Computed values

Crystal; Space group; Case; Theory; Remark; Result; expt.
HfSn3SSe7; No. 8; ε_[010] = +0.5%, uniaxial; HISS; -; theoretical smallest valence-to-conduction band gap at the same k-point 1.197 eV; -
Mn5Ge; No. 189; -; r²SCAN; -; near-Fermi-level density of states (DOS, window half-width ≈ 0.2 eV) 0.749 states/eV per atom; -
Al4Ni2MoTi; No. 25; -; r²SCAN; -; cell volume per atom 13.8 Å3/atom; -
C10H24Cu2N4O8; No. 2; at a pressure of 1 GPa; HSE06+D3(BJ); "not the ground state; doubtful"; directional harmonic mean hole mass ⟨1/m_h*⟩⁻¹ 2.472 m_0; -
Pt13Cr3; No. 38; -; r²SCAN; not the ground state; theoretical energy gap 0.00 eV; -
BaSrZn2; R3m; -; r²SCAN; -; heat of formation -0.20 eV atom⁻¹; -
CuNb2O6; C2/m; -; TASK; not the ground state; maximum spin magnetic moment on a single atom 0.709 μB; -
Ni5Pd; No. 12; AFM stacking of FM (010) layers; SOGGA; -; net magnetization 0.00 μB per atom; -
In2Ga3N4Sb; No. 8; -; r²SCAN; -; avg. 1NN shell distance (In site) 2.204 Å; -
Bi2Cd6Ti15As; No. 69; -; rev-vdW-DF2; doubtful: it includes the strain energy of another functional's geometry; heat of formation -0.10 eV atom⁻¹; -
ZnAgTe2; No. 122; -; PET-OMat-S (machine-learned potential); -; "G_VRH 3.94 GPa; E_Hill 11.44 GPa; elastic stiffness constant C11 45.89 GPa; elastic stiffness constant C12 43.26 GPa; elastic stiffness constant C13 36.16 GPa; elastic stiffness constant C33 43.98 GPa"; -
Ga2O3; P63/mmc; -; LDA+U; -; theoretical smallest valence-to-conduction band gap at the same k-point 2.341 eV; Ga2O3 (β, C2/m): smallest direct gap = 4.9 eV (ARPES)
La2NiAlO6; R-3; spins alternating (10-11) planes; HSE; -; theoretical energy gap 2.24 eV; -
CrSiSe3; No. 148; -; mBJ; -; net magnetization 0.60 μB per atom; -
Sn2Au2Sr; No. 129; constrained to the SrAu2Zn2 lattice; HISS+SOC; doubtful; near-Fermi-level density of states (DOS, window half-width ≈ 0.2 eV) 0.317 states/eV per atom; -
Sb4SiSe8; No. 216; -; HSE; -; theoretical smallest valence-to-conduction band gap at the same k-point 1.641 eV; -